First-principles data

We ran r²SCAN-D4//ωB97X-D3(BJ) on the gas-phase ion-pair formation e⁻ + CoCp(thf) → CoCp⁻ + THF⁺ + e⁻ (thf: tetrahydrofuran) (remark: not checked against measurements; a structure keeps a stray imaginary mode) and found that its thermochemical threshold energy at 0 K is 9.14 eV.
We ran r²SCAN molecular dynamics on the recoil ejection of NH4 from the surface of aminated monoclinic HfO2(001), with 3.8 bridging NH2 and 3.8 bridging OH per nm², then modified (added HCl: 5.7 per nm²) (centre-of-mass kick of NH₄ away from the surface along its normal, not covalently bonded, N lying 0.54 Å below the highest atom, 1.06 nm² cell, 0 K) (remark: not checked against measurements; may be off, as the trajectory didn't conserve energy well) and found that its outward kinetic energy left to the NH3(ClH) once it has escaped (estimated after a recoil of 1.122 eV) is 0.03 eV.
When osmium diffusion by exchange with a vacancy in Mo₃Al (space group Pm3̄n, no. 223) (Mo-site substitutional–vacancy pair, vacancy also on the Mo site) is calculated with PBEsol on r²SCAN geometries (remark: the same calculation in r2SCAN missed its lab check; an upper bound), the activation energy of diffusion at a fixed vacancy concentration is 3.13 eV.
We ran ωB97X-D3(BJ) on the vapor-phase oxidative addition (OA) step RhCl₃ + Cl₂ → RhCl₅ (remark: a ground state's spin is unsure) and found that its Hirshfeld charge on the Rh in the first reactant is 0.47 e.
When tin diffusion by exchange with a vacancy in TaC (space group Fm3̄m, no. 225) (C-site substitutional–vacancy pair, vacancy also on the C site) is calculated with PBEsol on r²SCAN geometries (remark: not checked against measurements), the solute-vacancy binding energy (positive if they attract) is 0.26 eV.
We ran harmonic transition-state theory on rev-vdW-DF2 on H loss from AlH(CH₃)₂* to give Al(CH₃)₂* and H* on the Al-terminated (110) facet of Al₃Ti already carrying 6.4 I adatoms per nm² (A = 1.4 nm²) (remark: this method missed its lab check on clean surfaces' barriers; the layer has a lower arrangement that the search missed; the barrier may be far too high, as the path may not begin at the reactant's lowest pose; counts from the reactant's rearranged layer; the top may be too high, as its layer is in a higher form than the reactant's; any barrier to entering the layer is left out) and found that its log10 of the reaction probability per collision from the gas (300 °C, if the layer doesn't block it) is -0.6.
When the reaction Ir(CH2CHCH2)(CO)3* + O* → Ir(CH2CCH2)(CO)3* + OH* on Ir(211) precovered with 7.7 O per nm² (1.82 nm² cell) is calculated with harmonic transition-state theory on RPBE//rev-vdW-DF2 (remark: an adsorbed state may be short-lived; it may split as it lands; the barrier may be too high, as the path starts above the reactants' lowest state; may be too fast, as any rise to the separated fragments isn't counted), the log10 of the forward rate constant in s⁻¹ (200 °C, per site at unit coverages) is -13.6, the log10 of the forward rate constant in s⁻¹ (300 °C, per site at unit coverages) is -9.1 and the log10 of the forward rate constant in s⁻¹ (400 °C, per site at unit coverages) is -5.9.
We ran LAK on r²SCAN geometries on an O atom (bonded to 4 Zn; 3.76 Å from the defect) at an O vacancy holding two H (charge +2; as one H on metal and a hydroxyl; the missing O was bonded to 4 Zn; nearest metals Zn at 1.9 Å, Zn at 2.0 Å, Zn at 2.2 Å, Zn at 2.4 Å and Zn at 2.7 Å) in indium zinc oxide (amorphous, 1 In per 5 Zn) (remark: such values missed their lab check; a learned potential made the glass) and found that its quadrupole coupling C_Q of ¹⁷O is -2.32 MHz.